Simulation summary

r2SCAN on HSE06 geometries predicts that a H–H defect pair (H_i–H_i) in monoclinic HfO2 (charge +1, spin 1/2, about C1 symmetry, nucleus: O with 4 Hf at 2.12 to 2.28 Å, 2.13 Å from the atom with the most spin) (remark: this charge is never the stable one) has a quadrupole coupling eQVzz/h of ¹⁷O of -0.38 MHz and a net spin on the atom (in its Voronoi cell) of 0.080 electrons.

r2SCAN on HSE06 geometries predicts that C on Si's site in α-quartz SiO2 (P3221) (charge -1, spin 1/2, about C1 symmetry, nucleus: O with 2 Si at 1.60 to 1.61 Å, 3.78 Å from the atom with the most spin) (remark: this charge is never the stable one) has a quadrupole coupling eQVzz/h of ¹⁷O of -5.58 MHz and a net spin on the atom (in its Voronoi cell) of 0.004 electrons.